NbBeB (space group P63/mmc) was studied in r2SCAN, where its D$_{calc}$ equals 6.20 g/cm³, its energy relative to competing phases equals 12 meV per atom, its energy of cohesion equals 6.16 eV per atom and its D(E$_F$) equals 0.12 per eV per atom.
CdTe3 (space group C2/c) (temperature: 600, bands: hse06, carriers: holes, doping: 19) was studied in r2SCAN's bands fitted to HSE06's (with spin-orbit coupling), where its band-gap energy of the bands employed, from HSE06 with spin-orbit coupling (SOC) equals 0.38 eV.